First-principles data

Na4Li4HfSnO8 (space group P-1) by HLE16 (remark: doubtful) => hole mass (harmonic mean over directions) 2.107 m_e
InPS3Se (space group P1) by PET-OMat-S (machine-learned potential) => bulk modulus 14 GPa
TiV3Mo8 (space group P-4m2) by GGA-PBEsol => energy of formation 0.28 eV/atom
LaPtAlO6 (space group P312), -1% biaxial strain in the (10-10) plane by GGA-PBEsol => density of states within about 0.2 eV of the Fermi level 0.870 states/eV per atom, energy relative to the unstrained cell 1.760 meV/atom, mean in-plane stress, positive in tension -2.062 GPa
RuO4 (space group C2/c), [100] axis strained uniaxially by -0.75% by r2SCAN+D3(BJ) => volume 14.5 Å³/atom
SbAsTe3 (space group P21/m), on the lattice of BiAsTe3 by HSE => calculated band gap 0.54 eV
Cd5Zn2Se7 (space group R3m) by Stillinger-Weber (force field) => volume 26.1 Å³/atom
NbV5 (space group P-3m1), uniaxial [0001] strain of +2%, laterally clamped by r²SCAN => calculated band gap 0.00 eV
Ti3Te (space group Pm-3n), [001] axis strained uniaxially by -1% by MS-PBEl => volume 17.3 Å³/atom
Pd2Pb3 (space group P63/mmc) by r²SCAN => bulk modulus 78 GPa
SrInGaO4 (space group Imma) by SevenNet-l3i5 (machine-learned potential) (remark: without LO-TO splitting) => top optical phonon 592 cm-1
Na2MgH4 (space group I4/mmm) by GGA-PBEsol => shear modulus (Hill average) 23.50 GPa, Young's modulus (Hill average) 56.44 GPa, elastic constant C11 61.77 GPa, elastic constant C12 13.02 GPa, elastic constant C13 18.53 GPa